r²SCAN predicts that a (100) slab of Na₂AgPO₄ (I4̄2m, No. 121) (12.1 Å slab) has a mean distance to the closest neighbouring atom of 1.797 Å, a film thickness (nucleus to nucleus) of 11.40 Å and a minimum interatomic distance of 1.525 Å.

HSE gives a (001) slab of scheelite-type SrZnF₄ (5.8 Å slab) a mean distance to the closest neighbouring atom of 2.004 Å, a film thickness (nucleus to nucleus) of 4.785 Å and a minimum interatomic distance of 1.900 Å.

r²SCAN gives a (100) slab of Hf₄Ru₃Ir (I4/mmm, No. 139) (9.1 Å slab) a mean distance to the closest neighbouring atom of 2.721 Å, a film thickness (nucleus to nucleus) of 6.936 Å and a minimum interatomic distance of 2.635 Å.

r²SCAN predicts that a (112̄0) slab of Sc₂N (R3̄m, No. 166) (9.6 Å slab) has a mean distance to the closest neighbouring atom of 2.126 Å, a film thickness (nucleus to nucleus) of 8.154 Å and a minimum interatomic distance of 2.008 Å.

HSE predicts that a (111) slab of Cs₂CeCl₆ (Fm3̄m, No. 225) (6.1 Å slab) has a mean distance to the closest neighbouring atom of 2.834 Å, a film thickness (nucleus to nucleus) of 2.940 Å and a minimum interatomic distance of 2.610 Å.

r²SCAN gives the (001) surface of Sc3Se2S2 (C2/m) (6.4 Å film) a mean distance to the closest neighbouring atom of 2.573 Å, a film thickness (nucleus to nucleus) of 4.855 Å and a minimum interatomic distance of 2.539 Å.

r²SCAN predicts that a (100) slab of Ba₂InO₃Cl (P4/nmm, No. 129) (4.2 Å slab) has a mean distance to the closest neighbouring atom of 2.386 Å, a film thickness (nucleus to nucleus) of 2.963 Å and a minimum interatomic distance of 2.084 Å.

r²SCAN gives the (110) surface of TiV5 (C2/m) (7.3 Å film) a mean distance to the closest neighbouring atom of 2.394 Å, a film thickness (nucleus to nucleus) of 5.690 Å and a minimum interatomic distance of 2.315 Å.

r²SCAN predicts that the (10-10) surface of La2RuIr3 (P63/mmc) (9.4 Å film) has a mean distance to the closest neighbouring atom of 2.773 Å, a film thickness (nucleus to nucleus) of 8.118 Å and a minimum interatomic distance of 2.550 Å.

r²SCAN gives a (110) slab of Zr₂Ti₂CrN₅ (I4mm, No. 107) (6.6 Å slab) (remark: not the ground state) a mean distance to the closest neighbouring atom of 2.085 Å, a film thickness (nucleus to nucleus) of 4.681 Å and a minimum interatomic distance of 1.959 Å.

r²SCAN gives a (110) slab of NiAs-type IrSn (10.4 Å slab) a mean distance to the closest neighbouring atom of 2.649 Å, a film thickness (nucleus to nucleus) of 8.579 Å and a minimum interatomic distance of 2.615 Å.

r²SCAN predicts that the (100) surface of VCuAl (P4/nmm) (7.6 Å film) has a mean distance to the closest neighbouring atom of 2.445 Å, a film thickness (nucleus to nucleus) of 6.095 Å and a minimum interatomic distance of 2.358 Å.

r²SCAN predicts that a (101̄0) slab of Hf₃PdNi₂Al₃ (P6̄2m, No. 189) (12.0 Å slab) has a mean distance to the closest neighbouring atom of 2.558 Å, a film thickness (nucleus to nucleus) of 10.64 Å and a minimum interatomic distance of 2.503 Å.

r²SCAN gives the (001) surface of Zr2NbCN2 (I4/mmm) (13.7 Å film) a mean distance to the closest neighbouring atom of 2.228 Å, a film thickness (nucleus to nucleus) of 11.55 Å and a minimum interatomic distance of 2.143 Å.

r²SCAN predicts that the (100) surface of Ti3Ge2 (P4/mbm) (10.1 Å film) has a mean distance to the closest neighbouring atom of 2.588 Å, a film thickness (nucleus to nucleus) of 8.748 Å and a minimum interatomic distance of 2.558 Å.

HSE gives a (100) slab of ordered CdSe₀.₈Te₀.₂ (I4̄, No. 82) (14.6 Å slab) a mean distance to the closest neighbouring atom of 2.593 Å, a film thickness (nucleus to nucleus) of 14.35 Å and a minimum interatomic distance of 2.446 Å.